Computed values

tetragonal SnAlCuTe₄ (I4̄) by PBEsol -> formation enthalpy -0.21 eV/atom
tetragonal RhPdCaP₂ (I4̄m2), same cell size and shape as CaPdNiP₂ by r2SCAN+SOC -> density of states N(E) averaged over approximately E_F ± 0.2 eV 0.451 states/eV per atom
Cd2MgSTe2 (P3m1) by r2SCAN -> hole effective mass m_h* harmonically averaged over directions 0.318 m_0
monoclinic ZrHf₂SSe₅ (Cm) by HSE06+D3 -> theoretical minimum direct energy gap 2.023 eV